Simulation summary

With PBEsol0, we obtain for Al2ScN3 in P3m1 (constrained to the GaAl2N3 lattice) a calculated band gap of 4.9 eV. With PBEsol, we obtain for Cu5Ca in P6/mmm (constrained to the CaPd5 lattice) a calculated band gap of 0.0 eV.